Simulation summary

| Compound | Symmetry | System | Functional | Remark | Result |
|---|---|---|---|---|---|
| Ga$_5$NiPdSr | Imm2 | (010) surface, film thickness 10.7 Å | hybrid DFT (HSE06) | doubtful: it includes the strain energy of another functional's geometry | specific surface energy 1.12 J m⁻² |
| Rh4CuZn3 | I4/mmm | neutral Cu vacancy, 32-atom cell, from the pure elements | MACE-MPA-0 (machine-learned potential) | - | ΔE$_f$ 1.51 eV |
| Pt4Pd3Al | I4/mmm | neutral Pd vacancy (next to 4 Al and 8 Pt), 32-atom cell, from the pure elements | hybrid DFT (HSE06) | doubtful: it includes the strain energy of another functional's geometry | ΔE$_f$ 1.06 eV |
| Sn$_2$Pd$_3$S$_2$ | I2$_1$3 | Te$_{\mathrm{S}}$ center, substitution level 1/8 | DFT (LDA) | - | DOS near E$_F$ (about ±0.4 eV) 0.333 states/eV per atom |
| RhIr$_2$ | Immm | (001) surface, film thickness 12.1 Å | r²SCAN+SOC | - | work function φ 4.81 eV |
| Zn$_2$YbAs$_2$ | P$\bar{3}$m1 | (11$\bar{2}$0) surface, film thickness 4.1 Å | DFT (r2SCAN) | - | conduction band minimum below the vacuum level 3.06 eV |
| MoP2 | Cmc21 | Rh substituting for Mo, 1 in 12 | DFT-PBEsol | - | energy of substitution 1.15 eV |
| Ag$_2$YBa | P4/mmm | - | DFT (r2SCAN) | - | DOS near E$_F$ (about ±0.2 eV) 0.834 states/eV per atom; ⟨v$_F$⟩ 4.317 10⁵ m/s |
| Al$_5$Rh$_2$ | P6$_3$/mmc | Ga$_{\mathrm{Al}}$ center (next to 6 Al and 6 Rh), substitution level 1/20 | hybrid DFT (HSE06) | - | energy of substitution 0.61 eV |
| CdSnGeO5 | C2/c | neutral Sn vacancy, 32-atom cell | PBEsol+D3(BJ) | - | net spin magnetisation per cell 4 Bohr magnetons; largest local spin magnetic moment μ$_{spin}$ 0.872 Bohr magnetons |
| FeC$_6$Sn$_2$N$_6$ | P$\bar{3}$ | - | rVV10 | doubtful | harmonic average of the effective mass of holes over crystal directions 3.255 m₀ |
| potassium octahydrotriborate | Cmcm | - | hybrid DFT (HSE06) | - | theoretical largest E$_g$ near the Fermi energy 7.010 eV; theoretical gap between the highest occupied and lowest unoccupied levels 7.010 eV |
| NaBaNb2O6 | Cmmm | neutral O interstitial, 30-atom cell | DFT (r2SCAN) | - | maximum host-atom displacement 1.075 Å |
| AuAgK$_4$P$_2$ | C2/m | neutral Va$_{\mathrm{K}}$ center, relative to the pure elements, supercell of 32 atoms | SevenNet-0 (machine-learned potential) | - | ΔE$_f$ 0.58 eV |
| Ag2GeSSe2 | Cmc21 | (100) surface, 12.1 Å film | DFT (r2SCAN) | - | conduction band minimum below the vacuum level 4.52 eV |
| AgSrTeF | P4/nmm | - | DFT-PBEsol | - | theoretical smallest direct gap 1.333 eV |